| crystal | case | theory | remark | common logarithm of the net per-site reaction rate in s⁻¹ at 150 °C, competition from other reactions ignored | common logarithm of the net per-site reaction rate in s⁻¹ at 250 °C, competition from other reactions ignored | common logarithm of the net per-site reaction rate in s⁻¹ at 350 °C, competition from other reactions ignored |
|---|---|---|---|---|---|---|
| clean W(110) | reaction SiH2(NEt2)2 → SiH(NEt2)2* + H* (SiH2(NEt2)2 = bis(diethylamino)silane) at a full inhibitor layer of (dimethylamino)trimethylsilane (bound by SiMe3(NMe2) → SiC5H14N* + ½ H2; 2.0 per nm²), less one molecule per cell,, 10 Pa gas pressure, 1.48 nm² cell | transition-state theory on rev-vdW-DF2//r2SCAN+rVV10 | not checked against measurements; assumes that the H is carried off; with estimated vibrations | 4.3 | 4.2 | 4.2 |
| bare Ru(0001) | reaction [C4H9S]* + HfCl4 → Cl* + [C4H9S]HfCl3 at a full inhibitor layer of butanethiol (bound by BuSH → C4H9S* + ½ H2; 5.7 per nm²), 1.57 nm² cell, gas at 10 Pa | transition-state theory on r2SCAN+rVV10 | not checked against measurements; from a constrained structure, not a true saddle; the separated products may be too high; the top may be a constrained point on the way into the layer; with estimated vibrations | -24.1 | -19.4 | -16.2 |